Calculated properties

Q: What does r2SCAN+rVV10 give for BaAs [P-62m]?
A: The bulk modulus is 38 GPa.

Task: estimate the DFT (r2SCAN) result for GeSi [No. 166].
Answer: formation energy 0.01 eV/atom

Task: estimate the hybrid DFT (HSE06) result for VTe4 [P4/mcc].
Answer: theoretical band gap 0.25 eV

Q: What does HSE06+D3 give for InGe2Se [No. 156]?
A: The theoretical band gap is 0.86 eV.

Task: estimate the linear response in r2SCAN result for Ti8CN7 [No. 225].
Answer: electron-phonon coupling λ 0.62

Q: What does r2SCAN+rVV10 give for HfGeSi [No. 43]?
A: The bulk modulus is 136 GPa.

Task: estimate the DFT (PBEsol) result for intermetallic Ru2Ir [No. 194].
Answer: formation energy 0.03 eV/atom

Task: estimate the the Boltzmann equation for a metal (on r2SCAN's electron-phonon coupling, with PBEsol's spin-orbit correction) result for intermetallic Pt2Al [No. 225] (spin-orbit: if heavy).
Answer: phonon-limited resistivity at 300 K in r2SCAN, with any correction for spin-orbit coupling 3.43 μΩ cm, phonon-limited resistivity at 300 K along the best direction in r2SCAN, with any correction for spin-orbit coupling 3.43 μΩ cm, ratio of the highest to the lowest resistivity by direction in r2SCAN, with any correction for spin-orbit coupling 1.00, mean free path of electrons at 300 K in r2SCAN, with any correction for spin-orbit coupling 32.5 nm, Drude lifetime of the electrons at 300 K 26.1 fs and resistivity at 300 K of a square wire 8 nm wide in r2SCAN, with any correction for spin-orbit coupling 16.0 μΩ cm

Q: What does DFT (r2SCAN) give for NaZnAlS3 (sodium zinc aluminum sulfide) [No. 31]?
A: The volume is 21.0 Å³/atom.

Task: estimate the r2SCAN, quasi-harmonic to first order result for SrBeSi (strontium beryllium silicide) [No. 194].
Answer: mean linear thermal expansion at 300 K by r2SCAN 11.6 10⁻⁶/K, mean linear thermal expansion from 300 to 1000 K by r2SCAN 12.8 10⁻⁶/K, mean Grüneisen parameter at 300 K by r2SCAN 1.21 and thermal pressure coefficient at 300 K by r2SCAN 2.00 MPa/K

Q: What does DFT (r2SCAN) give for GeNBr [Pca21]?
A: The net magnetic moment is 0.00 μB/atom.

Task: estimate the hybrid DFT (HSE06) result for MgCdSb4 (magnesium cadmium antimonide) [No. 5].
Answer: theoretical least direct gap 0.67 eV

Q: What does r2SCAN+U give for BaNiO2 (barium nickel oxide) [No. 63] (temperature: 300)?
A: The lattice thermal conductivity in its best direction at 300 K by the Boltzmann equation in r2SCAN+U is 12.10 W/(m K), the mean lattice thermal conductivity with one isotope of each element at 300 K by the Boltzmann equation in r2SCAN+U is 6.09 W/(m K), the share of the heat-carrying phonons' scattering that is by four-phonon collisions at 300 K by the Boltzmann equation in r2SCAN+U is 14.7 %, the free path beyond which half of the heat is carried at 300 K by the Boltzmann equation in r2SCAN+U is 8.9 nm, the lattice thermal conductivity along a at 300 K by the Boltzmann equation in r2SCAN+U is 2.67 W/(m K) and the lattice thermal conductivity along b at 300 K by the Boltzmann equation in r2SCAN+U is 2.73 W/(m K).

Task: estimate the DFT (r2SCAN) result for Zr2BeP2 (zirconium beryllium phosphide) [No. 194].
Answer: volume 15.6 Å³/atom

Q: What does hybrid DFT (HSE06) give for ZnSnO2 (zinc tin oxide) [No. 29]?
A: The theoretical band gap is 3.19 eV.

Task: estimate the DFT (r2SCAN) result for SnGeSe4 [No. 91].
Answer: density 5.57 g/cm³, energy above competing phases 102 meV/atom and cohesive energy 3.15 eV/atom